With PBEsol on r2SCAN geometries, we obtain for ruthenium impurity atoms dissolved in cubic nickel disilicide (Fm-3m) (rich limits set by the pure elements or spontaneous vacancies, ignoring other compounds) (remark: the same calculation in r2SCAN missed its lab check; this route is in doubt) a Ni-rich equilibrium activation enthalpy of diffusion via V_Ni, with its most stable site as the zero of energy of 6.59 eV and an equilibrium activation energy for diffusion by the Ni vacancy mechanism, relative to its most stable site (Si-rich limit) of 5.03 eV.

With PBEsol on r2SCAN geometries, we obtain for dissolved Sc in Ni3Si (Pm-3m) (rich limits set by the pure elements or spontaneous vacancies, ignoring other compounds) (remark: the same calculation in r2SCAN missed its lab check; this route is in doubt) a Ni-rich equilibrium activation enthalpy of diffusion via V_Ni, with its most stable site as the zero of energy of 4.31 eV and an equilibrium activation energy for diffusion by the Ni vacancy mechanism, relative to its most stable site (Si-rich limit) of 1.83 eV.

Calculations on gallium impurity atoms dissolved in trigonal Ni2Al3 (P-3m1) (rich limits set by the pure elements or spontaneous vacancies, ignoring other compounds) with RPBE on r2SCAN geometries (remark: the same calculation in r2SCAN missed its lab check; this route is in doubt) yield a Ni-rich equilibrium activation enthalpy of diffusion via V_Ni, with its most stable site as the zero of energy of 6.54 eV, an equilibrium activation energy for diffusion by the Al vacancy mechanism, relative to its most stable site (Ni-rich limit) of 2.42 eV, an equilibrium activation energy for diffusion by the Ni vacancy mechanism, relative to its most stable site (Al-rich limit) of 2.81 eV and an Al-rich equilibrium activation enthalpy of diffusion via V_Al, with its most stable site as the zero of energy of 3.64 eV.